compound, space group, case, method, remark, result
VTa3NbC5, R3m, -, r2SCAN, -, density of states within about 0.4 eV of the Fermi level 0.373 states/eV per atom
Ti4CoCu3, I4mm, "neutral Ti vacancy (site 2 of 3), 32-atom cell", r2SCAN+rVV10, -, density of states within about 0.4 eV of the Fermi level 0.866 states/eV per atom
V9Zn2Si16, P1, pair in the far arrangement, BEEF-vdW, -, density of states within about 0.4 eV of the Fermi level 0.466 states/eV per atom
Sn3Ge2Se10, P-3m1, -, HSE06, -, density of states within about 0.4 eV of the Fermi level 0.172 states/eV per atom
YMn2Al2C, P4/mmm, "Ge atom occupying a C lattice site, substitution level 1/4", r2SCAN, -, density of states within about 0.4 eV of the Fermi level 0.428 states/eV per atom; spin polarisation near the Fermi level 6.08 %; net spin moment of the cell 21.89 μB; largest spin moment on one atom 3.061 μB
Ba2SrAu6, P-31m, -, r2SCAN, "doubtful: the average over energy may be far from the value at the Fermi level itself, and can even change the other way", density of states within about 0.4 eV of the Fermi level 0.324 states/eV per atom
Ru3CuAl4, P4/mmm, -, HSE06, -, density of states within about 0.4 eV of the Fermi level 0.261 states/eV per atom
PdAg2, Pnma, -, rev-vdW-DF2, -, density of states within about 0.4 eV of the Fermi level 0.360 states/eV per atom